{"formula": "first activated complex in the rupture of the Si–N bond of Si(NHSiH3)(NH2)2–NHSiH3 (a cluster mimicking silicon nitride) by OH⁻ in aqueous medium", "case": "3 further explicit waters, etchant at 1 mol/L, associative path; at this point: Si-O forms", "xc": "ωB97M-V/SMD//B3LYP-D4", "Wiberg bond order between the central Si and the leaving N": 0.75, "intrinsic atomic orbital partial charge on the central silicon atom [e]": 1.71, "IAO charge q(N) of the leaving atom [e]": -1.18, "forming-bond Si–O Wiberg index": 0.16}
{"formula": "vacuum-separated HfO2 (001) slab containing 6 cation layers and constructed from the monoclinic structure (space group P21/c)", "case": "with 2 adsorbed NH3 per face in a 26 Å² surface unit cell", "xc": "LDA on r2SCAN+rVV10 geometries", "remark": "not checked against measurements; sensitive to the arrangement of H", "absolute electrostatic potential energy difference between the vacuum regions on either side of the slab [eV]": 0.00}
{"formula": "amorphous In2O3", "case": "11 non-hydroxyl O atoms (those within 4 Å of the defect) at interstitial H (charge -1; as a hydroxyl; nearest metals In at 2.2 Å, In at 2.4 Å, In at 2.5 Å, In at 3.0 Å and In at 3.4 Å)", "xc": "DFT-r2SCAN", "remark": "not checked against measurements; a learned potential made the glass; it may ionize in a larger cell; metals trap two of the electrons, and in HSE06 such forms are almost never as stable as charge +1; without the cell's charged background, about 0.2 eV higher per unit of positive charge", "mean initial-state ΔEB(O 1s) relative to the same atoms with no defect [eV]": 0.02}
{"formula": "non-crystalline In–Ga–Zn oxide with [In]:[Ga]:[Zn] = 1:3:6", "case": "Zn atom (neighbours O at 1.94, 1.94, 2.00 and 2.09 Å; nearest metal Zn at 2.79 Å), pristine structure from quench run 3", "xc": "DFT-r2SCAN", "remark": "not checked against measurements; a learned potential made the glass", "ΔEB(Zn 1s, initial state) with respect to the pristine-film Zn average [eV]": 0.03}
{"formula": "GaN", "sg": "P63mc, hexagonal", "case": "Sb_N at the PSF on the (11-20) plane, R = 1/2[1-101], q = 0", "xc": "DFT-r2SCAN", "remark": "not checked against measurements", "ΔE_seg (site adjacent to the fault plane, nearest position, negative = segregation favored) [eV]": -1.001}
{"formula": "bare NiAl(110)", "case": "reaction Hf(NMe2)4 → C8H23HfN4* + H* (by C-H scission; Hf(NMe2)4 = tetrakis(dimethylamido)hafnium) at a full inhibitor layer of aniline (bound by aniline → C6H6N* + ½ H2; 4.3 per nm²), 0.92 nm² cell, gas at 10 Pa", "xc": "transition-state theory on r2SCAN+rVV10", "remark": "not checked against measurements; a higher saddle may lie on the way; an unconfirmed saddle; the inhibitors move aside, over an unknown barrier; with estimated vibrations", "log₁₀ of the net reaction rate per surface site (s⁻¹) at 150 °C, side reactions ignored": -33.5, "log₁₀ of the net reaction rate per surface site (s⁻¹) at 250 °C, side reactions ignored": -28.4, "log₁₀ of the net reaction rate per surface site (s⁻¹) at 350 °C, side reactions ignored": -24.9}
{"formula": "Pd5B2", "sg": "C2/c", "case": "r2SCAN structure, axes b < c < a", "xc": "r2SCAN with spin–orbit coupling", "mean Fermi velocity vF [×10⁵ m/s]": 5.41}
{"formula": "the aqueous conversion of [FeCl3(OH)]⁻ (tetrahedral, sextet) to [FeCl3(OH)(H2O)]⁻ (trigonal bipyramidal, sextet)", "case": "balanced by liquid water", "xc": "ωB97M-V/SMD//B3LYP-D4 with no outer waters", "remark": "not checked against measurements", "standard Gibbs energy change at 25 °C [kJ mol⁻¹]": 18.2}
{"formula": "pristine TiN(100)", "case": "W(CO)6 adsorbed, 1.16 nm² surface unit cell", "xc": "transition-state theory on optB88-vdW//r2SCAN+rVV10", "remark": "not checked against measurements", "Ea(molecular desorption, 250 °C) in the Arrhenius rate law [eV]": 1.32, "decadic logarithm of the molecular desorption rate constant in s⁻¹ at 150 °C": 3.6, "decadic logarithm of the molecular desorption rate constant in s⁻¹ at 250 °C": 6.7, "decadic logarithm of the molecular desorption rate constant in s⁻¹ at 350 °C": 8.7, "decadic logarithm of the molecular desorption rate constant in s⁻¹ at 450 °C": 10.1}
{"formula": "a free-standing (001) film of 8 cation layers cut from tetragonal (P42/nmc) Hf0.5Zr0.5O2", "case": "indexed on a 3.6 × 3.6 × 5.2 Å cell, Hf and Zr in alternate planes, in-plane lattice relaxed, with areas as cut, bare", "xc": "r2SCAN+rVV10", "remark": "this method missed its lab check; the film left that phase as it relaxed, and what it became depends on the search", "bulk-referenced out-of-plane strain between cation planes 1 and 2 (labeled from the surface, two-face average) [%]": -5.1, "bulk-referenced out-of-plane strain between cation planes 2 and 3 (labeled from the surface, two-face average) [%]": 5.4, "bulk-referenced out-of-plane strain between cation planes 3 and 4 (labeled from the surface, two-face average) [%]": -5.8, "bulk-referenced out-of-plane strain between cation planes 4 and 5 (labeled from the surface, two-face average) [%]": 5.0}
{"formula": "gas-phase dissociative ionization e⁻ + Si(tBu)F3 → Si(tBu)F2 + F⁺ + 2 e⁻", "xc": "B2GP-PLYP-D3(BJ)//ωB97X-D3(BJ)", "remark": "not checked against measurements", "thermodynamic threshold energy at 0 K [eV]": 24.31}
{"formula": "InP", "case": "substitutional Au impurity at the In site, 1E20 defects/cc, defect charge -2, free-carrier scattering off", "xc": "r2SCAN + T-matrix and Boltzmann transport", "remark": "this method missed its lab check on dopants that give free carriers; the defect's scattering is probably a little low", "relative lowering of the 300 K lattice thermal conductivity [%]": 66, "1/κ_defective − 1/κ_pristine at room temperature [m K/kW]": 30}
{"formula": "V_O near the m-HfO2(001)/a-SiO2 interface", "case": "1.9 Å from interface 2 in a-SiO2, coordinated by 2 Si", "xc": "DFT-HSE06", "remark": "one site in one model; this method missed its lab check", "isotropic 29Si hyperfine parameter at the most spin-polarized atom in charge state +1 [MHz]": -346.2}
{"formula": "AlRu", "sg": "Pm-3m, cubic", "case": "substitutional Zn impurity at the Ru site", "xc": "PBEsol + defect scattering theory", "remark": "not checked against measurements", "residual resistivity per atomic percent in the dilute limit [μΩ cm per at.%]": 5.08}
{"formula": "rhombohedral Bi2Te3", "sg": "R-3m, rhombohedral", "case": "substitutional C impurity at the Te site, site 6c, coordination 3 Bi + 2 Te, d_mean = 3.36 Å", "xc": "DD-RSH-CAM", "remark": "this charge state isn't settled", "nearest-neighbour C–Te distance, charge state +4 [angstrom]": 2.01, "displacement of C from the lattice site in charge state +4 [angstrom]": 4.57, "nearest-neighbour C–Te distance, charge state +1 [angstrom]": 2.12, "displacement of C from the lattice site in charge state +1 [angstrom]": 1.18, "nearest-neighbour C–Bi distance, charge state -1 [angstrom]": 2.33, "displacement of C from the lattice site in charge state -1 [angstrom]": 0.94}
{"formula": "the reaction Sc(acac)3(g) + 6 Al(CH3)3(g) → Al3Sc(s) + 3 Al(acac)(CH3)2(g) + 4 CH3CCH(g) + 10 H2(g)", "case": "acac: acetylacetonate", "xc": "r2SCAN+rVV10//rev-vdW-DF2", "remark": "this method missed its lab check, putting depositions too far uphill", "electronic energy change of the reaction, ΔE [eV]": 10.44, "free energy change of the reaction at 200 °C, 1 bar of each gas [eV]": 4.04, "free energy change of the reaction at 300 °C, 1 bar of each gas [eV]": 3.04, "free energy change of the reaction at 400 °C, 1 bar of each gas [eV]": 2.03}